Simulation summary

PBEsol predicts that MgZnHfSnO6 [R3] has a static relative permittivity of 17.
PET-OMAD-S (machine-learned potential) gives the (010) surface of Sn3Ge2Pb [Imm2] (13.4 Å film) a surface energy per unit area of 0.7 J m⁻².